Computed values

At the HSEsol level, Ga3N2As (space group P3m1) shows an electronic DOS in a window of about ±0.4 eV centered on the Fermi energy of 0.061 states/eV per atom.
At the r²SCAN level, Ag2CuSbS4 (space group I-42m) shows a lowest zone-center optical phonon frequency (negative if imaginary) of 42.08 1/cm.
According to PBEsol, BaCu2GeSe4 (space group I222) (-0.75% (001) biaxial strain) has a lowest zone-center optical phonon frequency (negative if imaginary) of -36.83 1/cm.
At the r2SCAN+rVV10 level, TeSe2 (space group C2/m) shows a mean atomic volume of 27.7 A^3/atom.
At the mBEEF level, AuCrS2 (space group R-3m) shows a largest single-site spin moment (m_max) of 3.068 μB.
At the PBEsol level, IrPtCu (space group P4/nmm) shows a C33 of 313.1 GPa, a C44 of 148.8 GPa, a ν_H of 0.290, a longitudinal acoustic velocity (polycrystalline average) of 4.839 km/s, an isotropic aggregate V_S of 2.631 km/s and a Debye temperature from elastic constants of 367.0 K.
According to PBEsol, Ge2Si (space group I41/amd) (+2% (110) biaxial strain) has a mean atomic volume of 22.3 A^3/atom.
According to PET-OMAD-S (machine-learned potential), LaYGaZn (space group F-43m) has a lowest zone-center optical phonon frequency (negative if imaginary) of 114.5 1/cm.
According to r2SCAN+rVV10, TlCdFBr2 (space group P21/m) (-0.5% biaxial strain in the (001) plane) (remark: without LO-TO splitting) has a highest Γ-point phonon frequency of 334 1/cm.
At the PBEsol+D4 level, CsNaPH (space group P3m1) shows a calculated E_gap of 1.27 eV.
According to SevenNet-l3i5 (machine-learned potential), Be5STe4 (space group R3m) (+1% biaxial strain in the (10-10) plane) (remark: without LO-TO splitting) has a highest Γ-point phonon frequency of 516 1/cm.
At the PET-MAD-S 1.6+D3(BJ) (machine-learned potential) level, Au3NbTe4 (space group P-43m) (-2% (110) biaxial strain) shows a strain-induced change in total energy of 5.000 meV atom⁻¹ and an avg. in-plane stress (+ = tension) of -1.447 GPa.
At the HSE06 level, Cs3CuF6 (space group P-1) (4 GPa) shows a calculated E_gap of 3.94 eV.
At the vdW-DF2 level, TiF (space group R-3m) (-2% (0001) biaxial strain) shows an electronic DOS in a window of about ±0.2 eV centered on the Fermi energy of 0.344 states/eV per atom and an average Fermi velocity of 1.821 10⁵ m/s.
At the DD-PBE0 level, RbKAgAs (space group P21/m) shows a calculated E_gap of 2.00 eV.
At the PET-OMat-S (machine-learned potential) level, Ni6Ge2Si (space group P-62m) (+1% (0001) biaxial strain) shows a mean atomic volume of 11.7 A^3/atom.